First-principles data

compound; case; method; remark; per-cell infrared absorption intensity for light polarized normal to the surface [km/mol]
α-cristobalite SiO₂(101) surface with 4.9 single silanol groups per nm²; band of the bend of OH bonded to Hf and Si (one mode per cell) at the reacting site after the step O-HfCl3* + Me2NNH2 → O-HfCl2(NHNMe2)* + HCl (earlier: HfCl4 binds at O-H and loses Cl as HCl), 1.6 nm² surface cell; r²SCAN+rVV10; "not checked against measurements; the product may have lower forms"; 0.1